* Mg7 Tl1 [P-6m2]: DFT (LDA) calculated band-gap energy 0.00 eV
* Ba1 O6 Rh1 Sb1 [P-31c]: MS0 calculated band-gap energy 0.54 eV
* Cd6 Se5 Te1 [P-3m1]: vdW-DF-C09 calculated band-gap energy 0.00 eV
* ordered Ba0.5Sr0.5Ca2P2 [C2/m]: evGW@r²SCAN calculated band-gap energy 2.90 eV
* ordered CuI0.75Cl0.25 [P-43m], -1% biaxial strain in the (001) plane: B3PW91 (remark: doubtful: differences from other cells or methods may come from unequal k-meshes, smearings or other settings) calculated band-gap energy 2.60 eV
* As3 B2 In2 N1 [Amm2]: AM05 calculated band-gap energy 0.00 eV
* Ti4CrNi3 [P4/mmm]: DFT-PBEsol calculated band-gap energy 0.00 eV
* In1 Na2 Sc1 Se4 [I-4], on the lattice of Na2InGaSe4: hybrid DFT (HSE06) calculated band-gap energy 3.25 eV
* Y3In3Si [Imm2], on the lattice of La3In3Si: DFT-PBEsol calculated band-gap energy 0.00 eV
* La1 Nb2 Sc1 Si2 [Ima2]: HSEsol calculated band-gap energy 0.00 eV
* HgCd2S2Se [R3m]: hybrid DFT (HSE06) calculated band-gap energy 0.95 eV
* Ca1 O6 S1 Zr1 [P312]: DD-r²SCANH calculated band-gap energy 5.15 eV
* La2 Nb2 O9 Si1 [C2/m]: GW (G0W0 from r²SCAN) calculated band-gap energy 1.59 eV
* Au1 Sc4 Zr1 [P4/mmm]: r²SCAN+SOC calculated band-gap energy 0.00 eV
* As1 Br2 Cl1 Sr3 [P4/mmm], +1% biaxial strain in the (001) plane: LC-ωPBE calculated band-gap energy 7.12 eV
* TaNbRu2Cu4 [Pmm2]: DFT (r2SCAN) calculated band-gap energy 0.00 eV